First-principles data

Task: estimate the harmonic transition-state theory on optB88-vdW//rev-vdW-DF2 result for the reaction Ru(C6H6)(chd)* → Ru(chd)* + C6H6* on Ru(0001) precovered with 7.5 O per nm² (1.59 nm² cell, chd: 1,3-cyclohexadiene) (remark: the same calculation in rev-vdW-DF2 missed its lab check on clean surfaces' barriers; DFT didn't follow the whole path; the saddle is mainly another motion than the bond's breaking; may be too fast, as any rise to the separated fragments isn't counted).
Answer: log10 of the forward rate constant in s⁻¹ (200 °C) 1.2, log10 of the forward rate constant in s⁻¹ (300 °C) 3.1 and log10 of the forward rate constant in s⁻¹ (400 °C) 4.5

Q: What does harmonic transition-state theory on r2SCAN+rVV10//rev-vdW-DF2 give for the reaction Mo(CH2CCH2)Cp(CO)2* → MoCp(CO)2* + CH2CCH2* on Mo(321) (remark: the same calculation in rev-vdW-DF2 missed its lab check on barriers; the barrier may be too low, as DFT didn't follow the whole path)?
A: The log10 of the forward rate constant in s⁻¹ (200 °C) is 2.1, the log10 of the forward rate constant in s⁻¹ (300 °C) is 4.2, the log10 of the forward rate constant in s⁻¹ (400 °C) is 5.6 and the log10 of the backward rate constant in s⁻¹ (300 °C, per site at unit coverages) is -4.0.